Computed values

* thermal-mode ALD of NbSi₂, step 1 NbBr₅, step 2 SiH₃N(CH₃)₂, on the Si-terminated NbSi₂(101̄2) growth surface, doses: 10 Pa for 2 s then 100 Pa for 10 s, with 5 s purges: a mean-field microkinetic model on RPBE//rev-vdW-DF2 (worse than guessing on published processes) (remark: this model missed its lab check; some by-products' volatility is assumed; saturation is unsure, as dense layers rebuild the surface; etching; that may be false, as this functional puts deposition too far uphill; the amount may depend on the film's assumed reach) net Nb gain per ALD cycle at a substrate temperature of 300 °C -5.0 atoms/nm², net Si gain per ALD cycle at a substrate temperature of 300 °C -10 atoms/nm², net Nb gain per ALD cycle at a substrate temperature of 400 °C -5.0 atoms/nm², net Si gain per ALD cycle at a substrate temperature of 400 °C -10 atoms/nm²